HSE06 predicts that Ta11NbSe48I4 (space group P2) (remark: doubtful: it includes the strain energy of another functional's geometry) has a mixing enthalpy with respect to P4/mnc Nb3Se12I and P4/mnc Ta3Se12I of -3.185 meV/atom.